{"formula": "phosphorus substituted for tungsten at the (103)[010] symmetrical tilt grain boundary in C11b-structured WSi2", "case": "one solute atom per 1.00 nm²", "xc": "DFT (r2SCAN)", "remark": "not checked against measurements", "ΔE_seg for the lowest-energy segregation site, bulk WSi2 substitutional reference (negative = attractive) [eV]": -1.57}